Simulation summary

We ran HSE06 on Ir on Al's site in α-Al2O3 (space group R-3c) (charge +1, spin 1/2, about C3 symmetry, nucleus: O with 4 Al at 1.81 to 1.98 Å, 3.82 Å from the atom with the most spin, mean of 3 alike) and found that its ¹⁷O principal hyperfine coupling constant (smallest in magnitude) is -0.84 MHz, its intermediate-magnitude principal value of the ¹⁷O hyperfine tensor is -0.87 MHz, its largest-magnitude principal value of the ¹⁷O hyperfine tensor is -2.74 MHz and its core-polarisation term of the isotropic ¹⁷O HFCC is 0.35 MHz. We ran HSE06 on gallium-site technetium in beta-gallium oxide (charge +3, spin 1/2, on the Ga site with 4 O at a mean 1.84 Å, about Cs symmetry, nucleus: O with 1 Tc at 1.76 Å and 2 Ga at 1.97 to 2.23 Å, 1.76 Å from the atom with the most spin, mean of 2 alike) and found that its ¹⁷O principal hyperfine coupling constant (smallest in magnitude) is 11.2 MHz, its intermediate-magnitude principal value of the ¹⁷O hyperfine tensor is 15.0 MHz, its largest-magnitude principal value of the ¹⁷O hyperfine tensor is -32.0 MHz and its core-polarisation term of the isotropic ¹⁷O HFCC is 7.98 MHz. We ran HSE06 on C on O's site next to Ta on Hf's site in monoclinic HfO2 (space group P21/c) (charge 0, spin 1/2, on the O site with 4 Hf at a mean 2.20 Å, about C1 symmetry, nucleus: O with 3 Hf at 2.14 to 2.24 Å and 1 Ta at 2.22 Å, 2.53 Å from the atom with the most spin) (remark: this charge is never the stable one) and found that its ¹⁷O principal hyperfine coupling constant (smallest in magnitude) is -17.1 MHz, its intermediate-magnitude principal value of the ¹⁷O hyperfine tensor is -17.7 MHz, its largest-magnitude principal value of the ¹⁷O hyperfine tensor is -47.3 MHz and its core-polarisation term of the isotropic ¹⁷O HFCC is 7.75 MHz. We ran HSE06 on the hydrogen-scandium pair (H<sub>i</sub>–Sc<sub>Mg</sub>) in magnesium oxide (charge +1, spin 1/2, about C3v symmetry, nucleus: O with 1 H at 1.74 Å and 6 Mg at 2.09 to 2.19 Å, 1.74 Å from the atom with the most spin) (remark: this charge is never the stable one) and found that its ¹⁷O principal hyperfine coupling constant (smallest in magnitude) is -80.4 MHz, its intermediate-magnitude principal value of the ¹⁷O hyperfine tensor is -80.4 MHz, its largest-magnitude principal value of the ¹⁷O hyperfine tensor is -163 MHz and its core-polarisation term of the isotropic ¹⁷O HFCC is 22.0 MHz. We ran HSE06 on Zr on Y's site next to a vacancy of O in cubic Y2O3 (space group Ia-3) (charge 0, spin 1/2, on the Y site with 6 O at a mean 2.28 Å, about C1 symmetry, nucleus: O with 1 Zr at 2.09 Å and 3 Y at 2.28 to 2.34 Å, 2.09 Å from the atom with the most spin) and found that its ¹⁷O principal hyperfine coupling constant (smallest in magnitude) is 0.96 MHz, its intermediate-magnitude principal value of the ¹⁷O hyperfine tensor is 1.14 MHz, its largest-magnitude principal value of the ¹⁷O hyperfine tensor is -10.9 MHz and its core-polarisation term of the isotropic ¹⁷O HFCC is 2.40 MHz. When indium-site beryllium in bixbyite indium oxide (space group Ia-3) (charge 0, spin 1/2, on the In site with 6 O at a mean 2.19 Å, about C1 symmetry, nucleus: O with 3 In at 2.18 to 2.25 Å, with the most spin) is calculated with HSE06 (remark: a lower, rearranged state exists), the ¹⁷O principal hyperfine coupling constant (smallest in magnitude) is 76.7 MHz, the intermediate-magnitude principal value of the ¹⁷O hyperfine tensor is 77.4 MHz, the largest-magnitude principal value of the ¹⁷O hyperfine tensor is -305 MHz and the core-polarisation term of the isotropic ¹⁷O HFCC is 110 MHz. We ran HSE06 on zirconium-site technetium in m-zirconia (charge +1, spin 1, about C1 symmetry, nucleus: O with 1 Tc at 2.05 Å and 3 Zr at 2.18 to 2.31 Å, 2.05 Å from the atom with the most spin) and found that its ¹⁷O principal hyperfine coupling constant (smallest in magnitude) is -1.40 MHz, its intermediate-magnitude principal value of the ¹⁷O hyperfine tensor is 5.20 MHz, its largest-magnitude principal value of the ¹⁷O hyperfine tensor is -8.28 MHz and its core-polarisation term of the isotropic ¹⁷O HFCC is 1.62 MHz. We ran HSE06 on the hydrogen-silicon pair (H<sub>i</sub>–Si<sub>Hf</sub>) in zircon-type hafnium silicate (charge +2, spin 1/2, about C1 symmetry, nucleus: O with 1 Si at 1.58 Å, 1 H at 1.81 Å and 1 Hf at 2.10 Å, 2.55 Å from the atom with the most spin) and found that its ¹⁷O principal hyperfine coupling constant (smallest in magnitude) is 1.81 MHz, its intermediate-magnitude principal value of the ¹⁷O hyperfine tensor is 1.96 MHz, its largest-magnitude principal value of the ¹⁷O hyperfine tensor is -33.3 MHz and its core-polarisation term of the isotropic ¹⁷O HFCC is 9.70 MHz. We ran HSE06 on the tantalum-gallium pair (Ta<sub>Hf</sub>–Ga<sub>Hf</sub>) in HZO (space group Pc) (polar orthorhombic phase, Hf and Zr in alternate (001) planes, charge -1, spin 1/2, about C1 symmetry, nucleus: O with 1 Ta at 2.11 Å, 2 Zr at 2.13 to 2.26 Å and 1 Hf at 2.27 Å, 2.11 Å from the atom with the most spin) and found that its ¹⁷O principal hyperfine coupling constant (smallest in magnitude) is 4.48 MHz, its intermediate-magnitude principal value of the ¹⁷O hyperfine tensor is 5.43 MHz, its largest-magnitude principal value of the ¹⁷O hyperfine tensor is -5.50 MHz and its core-polarisation term of the isotropic ¹⁷O HFCC is 1.20 MHz. We ran HSE06 on tin-site mercury in rutile tin dioxide (charge -1, spin 1/2, about C2h symmetry, nucleus: O with 2 Sn at 2.03 Å and 1 Hg at 2.14 Å, 2.14 Å from the atom with the most spin, mean of 2 alike) and found that its ¹⁷O principal hyperfine coupling constant (smallest in magnitude) is -46.0 MHz, its intermediate-magnitude principal value of the ¹⁷O hyperfine tensor is -47.0 MHz, its largest-magnitude principal value of the ¹⁷O hyperfine tensor is -124 MHz and its core-polarisation term of the isotropic ¹⁷O HFCC is 21.4 MHz. When Mg on Ga's site next to O on P's site in zinc-blende GaP (space group F-43m) (charge -1, spin 1/2, about Cs symmetry, nucleus: O with 2 Ga at 1.94 Å and 1 Mg at 2.00 Å, part of the defect, 2.89 Å from the atom with the most spin) is calculated with HSE06, the ¹⁷O principal hyperfine coupling constant (smallest in magnitude) is -119 MHz, the intermediate-magnitude principal value of the ¹⁷O hyperfine tensor is -119 MHz, the largest-magnitude principal value of the ¹⁷O hyperfine tensor is -145 MHz and the core-polarisation term of the isotropic ¹⁷O HFCC is 4.46 MHz. We ran HSE06 on F on O's site next to a vacancy of O in ZrSiO4 (space group I41/amd) (charge -2, spin 1/2, about Cs symmetry, nucleus: O with 1 Si at 1.63 Å and 2 Zr at 2.06 to 2.34 Å, 2.34 Å from the atom with the most spin, mean of 2 alike) and found that its ¹⁷O principal hyperfine coupling constant (smallest in magnitude) is 1.59 MHz, its intermediate-magnitude principal value of the ¹⁷O hyperfine tensor is 1.69 MHz, its largest-magnitude principal value of the ¹⁷O hyperfine tensor is -5.00 MHz and its core-polarisation term of the isotropic ¹⁷O HFCC is 1.21 MHz.